{"compound": "tetragonal STO", "space_group": "I4/mcm", "system": "Ti-site Ni, q = -1, S = 1/2, approximately C1 symmetry", "method": "HSE06", "remark": "some of the distortion may be the host's own", "total nickel spin population [electrons]": 0.94, "total oxygen spin population [electrons]": 0.02, "total strontium spin population [electrons]": 0.00, "total titanium spin population [electrons]": 0.04}